DFT (LDA) run on Au6PdCd [I4/mmm] (remark: doubtful: it includes the strain energy of another functional's geometry) finished: formation energy = -0.11 eV/atom
TM run on Cu3Sr2BaO6 [C2/m] (remark: doubtful: it includes the strain energy of another functional's geometry) finished: formation energy = -1.76 eV/atom
DFT-PBEsol run on Al2Ga3Sb5 [C2] finished: formation energy = -0.12 eV/atom
PET-OMat-S (machine-learned potential) run on SnZnPb2Te4 [P4mm] finished: formation energy = -0.28 eV/atom
SevenNet-0 (machine-learned potential) run on AlFeVMo [P4mm] finished: formation energy = -0.19 eV/atom
LAK run on TiNb2SiC4 [P3m1] (remark: doubtful: it includes the strain energy of another functional's geometry) finished: formation energy = -0.09 eV/atom
SevenNet-l3i5 (machine-learned potential) run on ScPt2Pb [Fm-3m] finished: formation energy = -0.70 eV/atom
PET-OMat-S (machine-learned potential) run on Sc2RuPd [P4/mmm] finished: formation energy = -0.78 eV/atom
DFT (LDA) run on Al2AuNb [P4/mmm] finished: formation energy = -0.32 eV/atom
DFT-r2SCAN run on CoW2 [Cmmm] finished: formation energy = 0.31 eV/atom
DFT (LDA) run on AlZnAsO [Pca21] finished: formation energy = -1.09 eV/atom
revTPSS run on LaRbO2 [R3m] finished: formation energy = -2.58 eV/atom
DFT (LDA) run on stannite SnCdAg2S4 (remark: doubtful: it includes the strain energy of another functional's geometry) finished: formation energy = -0.37 eV/atom; vs measured: SnCdAg2S4 (phase not stated): formation enthalpy = -383.3 kJ/mol (298 K)
DFT-HSE06 run on CaPtN [P42/mmc] finished: formation energy = -0.68 eV/atom
DFT-r2SCAN run on AgZnBaGe2 [I-4m2] finished: formation energy = -0.40 eV/atom
DFT-PBEsol run on NiCoLa2S6 [R-3] finished: formation energy = -1.24 eV/atom